Computed values

Cleavage along a (111) plane doped with Ru at Rh sites in Rh [#225] (Ru coverage 4.0 atoms nm⁻² or 1 per 4 primitive 1×1 cells, no net cell charge, cleavage through a 2.19 Å interlayer gap) was studied in r2SCAN+rVV10 on r2SCAN geometries (remark: not checked against measurements; may be of another magnetic state; r2SCAN probably overstates the clean faces' magnetism), where its rigid ΔW_sep per Ru atom (doped minus pure crystal) equals 0.31 eV, its critical stress σ_c for rigid cleavage, estimated at the r²SCAN peak-stress opening equals 38.6 GPa and its relative shift of the maximum traction from the pure-crystal value, estimated at the opening of maximum traction in r2SCAN equals 4.0 %.